Computed values

CrTi3Se6S2 [C2/m, monoclinic] by r2SCAN+rVV10 => volumetric mass density 4.85 g/cc, formation energy with respect to competing phases 29 meV atom⁻¹, atomization energy per atom 4.59 eV/atom, density of states at the Fermi level 0.26 per eV per atom
Y2WMoN6 [Fm-3m, cubic] by r²SCAN => volumetric mass density 7.39 g/cc, formation energy with respect to competing phases 286 meV atom⁻¹, atomization energy per atom 5.94 eV/atom, density of states at the Fermi level 0.27 per eV per atom
LaRe2As5 [P-1, triclinic], without spin polarization by r2SCAN+rVV10 => volumetric mass density 9.15 g/cc, atomization energy per atom 4.90 eV/atom, density of states at the Fermi level 0.28 per eV per atom
Ca3LaGaSb4 [P2_1/c, monoclinic] by r²SCAN => volumetric mass density 4.80 g/cc, formation energy with respect to competing phases 16 meV atom⁻¹, atomization energy per atom 3.67 eV/atom, density of states at the Fermi level 0.01 per eV per atom